Computed values

Calculations on interstitial O near the interface of orthorhombic Hf0.5Zr0.5O2(100) on amorphous SiO2 (1.2 Å into the amorphous SiO2 from interface 1, bonded to 1 O + 1 Si at charge +2, bonded to 1 Hf + 1 Si at charge -2) with DFT-HSE06 (remark: one site in one model; a metastable level; not converged with the cell's size; this method missed its lab check; includes rebonding) yield a vertical level above valence band of orthorhombic Hf0.5Zr0.5O2 (charge -1 to -2) of 5.51 eV, a relaxation energy after the vertical transition (charge -1 to -2) of 3.55 eV, a vertical level above valence band of orthorhombic Hf0.5Zr0.5O2 (charge -2 to -1) of 0.26 eV, a relaxation energy after the vertical transition (charge -2 to -1) of 1.70 eV and a mass-weighted displacement ΔQ between the charge states (-1/-2) of 19.8 amu^½ Å.